Computed values

SnS-type SnSiSSe monolayer in which Si and Se sit on the upper side and Sn and S on the lower side, optimized after seeding polar displacements; r²SCAN+rVV10 (remark: not checked against measurements; another form is lower than the polar one); shortest Sn-S distance (Sn with 5 neighbors) 2.61 Å; longest Sn-S distance (Sn with 5 neighbors) 3.48 Å; Sn-Se distance (Sn with 5 neighbors) 2.72 Å; Si-S distance (Si with 3 neighbors) 2.29 Å; Si-Se distance (Si with 3 neighbors) 2.49 Å